1. Si(100)-(2×1) with 0.5 ML OH and 0.5 ML H (one of each on every dimer, OH all on one side of the row), band of the Si-O stretch of O bonded to Hf and Si (mixed with the Hf-O stretch of O bonded to Hf and Si; one mode per cell) at the reacting site before the step O-H* + O-HfCl3* → (O)2HfCl2* + HCl (earlier: HfCl4 binds at O-H and loses Cl as HCl), simulation cell of 1.2 nm²: r2SCAN+rVV10 mean bond length ⟨r⟩ of the stretching bonds 1.652 Å, Cartesian harmonic force constant k coupling the two atoms along their bond 22.2 eV/Å², relative contribution of the named vibration to the band 56 %
2. dissociation of Mo(acac)3* into Mo(acac)2* and acac* on Mo(110) with 24.0 preadsorbed B atoms per nm², 1.75 nm² cell, acac: acetylacetonate: rev-vdW-DF2 (remark: the search may have missed a lower arrangement of the layer; DFT didn't follow the whole path) molybdenum-oxygen distance in the activated complex (bond being broken) 2.06 Å, imaginary frequency of the transition state (magnitude, rigid slab) 35 1/cm, net Bader charge of the adsorbate at the transition state 0.02 e, ZPE difference between transition state and initial state -0.04 eV
3. polar o-ZrO2 co-doped on the cation sublattice with Ca (6.25%) and Nb (12.5%), stress-free, single Zr26Nb4Ca2O64 special quasirandom structure, collective polarization reversal through the Pbcm intermediate with oxygen crossing the cation planes: r2SCAN+rVV10 (remark: this method missed its lab check; real films switch at far lower fields) homogeneous-switching coercive field from the path's steepest slope, forward 13.6 MV/cm, theoretical intrinsic coercivity from the steepest slope of the polarization-reversal path, backward 16.4 MV/cm
4. SiH3 on Si-terminated C54 TiSi2(111) with 15.4 preadsorbed F atoms per nm², A = 1.36 nm²: optB88-vdW//rev-vdW-DF2 (remark: the same calculation in rev-vdW-DF2 missed its lab check on clean surfaces; the surface itself rearranges; the layer rearranges into a lower form than its reference; the layer has a lower arrangement that the search missed; may include a further rebuilding of the surface) E_f (vs. SiH4(g), H2(g)) 0.49 eV, coverage-induced change in adsorption energy from the clean surface (positive if weaker) 0.84 eV
5. α-cristobalite SiO2(101) slab terminated by 2.4 Me3SiO and 2.4 OH groups per nm² of surface, F atom (in F3S; bonded to S; F-S 1.73 Å; one of 2 alike) of reacted SF4 (split into CH3F3S (with CH3 from the slab, with no bond to the surface) and F (on Si)), adsorbate coverage of 0.61 per nm²: PBEsol ΔSCF on r2SCAN+rVV10 geometries (remark: its lab check passed, but had no case like this; one of several forms of this termination; other products may be lower) BE(F 1s) relative to E_vac of the surface prior to adsorption (single-line experimental calibration) 690.01 eV
6. borophosphosilicate glass with three B and two P to 14 Si (modelled as Si28B6P4O75), one triplet O2 molecule, at one cell's bottleneck, in a ring of 5 Si, 3 B, 2 P and 10 O atoms, centred 2.05 Å from the nearest atom of the undisturbed glass, closest contact O to B 2.48 Å: transition-state theory on r2SCAN+rVV10 (remark: not checked against measurements; the glass is a bond-switching model; the search can miss sites where the gas takes an electron or reacts; uncertain by an order of magnitude or more; a real film may be far more permeable) decimal logarithm of the permeability P (mol m⁻¹ s⁻¹ Pa⁻¹) of that simulation cell in the dilute-gas limit at 25 °C -27.6, decimal logarithm of the permeability P (mol m⁻¹ s⁻¹ Pa⁻¹) of that simulation cell in the dilute-gas limit at 200 °C -22.9, decimal logarithm of the permeability P (mol m⁻¹ s⁻¹ Pa⁻¹) of that simulation cell in the dilute-gas limit at 400 °C -20.4, decimal logarithm of the permeability P (mol m⁻¹ s⁻¹ Pa⁻¹) of that simulation cell in the dilute-gas limit at 900 °C -17.9
7. Ir(111) surface with a 1/4 ML (2×2) oxygen overlayer in fcc hollow sites, C atom (bonded to H and C, and to O of the surface) of intact adsorbed C2H2, adsorbate coverage of 0.98 per nm²: r2SCAN ΔSCF on r2SCAN+rVV10 geometries (remark: a bond of the surface opens) C 1s binding energy (referenced to the Fermi level, calibrated to one measured line) 285.08 eV
8. rock-salt TiC (Fm-3m), Be on Ti's site: r2SCAN (remark: not checked against measurements) lowest principal elastic dipole moment (positive sign: defect expands the lattice) -2.7 eV, median of the three elastic dipole tensor eigenvalues (positive when the crystal tends to expand) -2.7 eV, largest eigenvalue of the defect force-dipole tensor (positive when the defect expands the lattice) -0.3 eV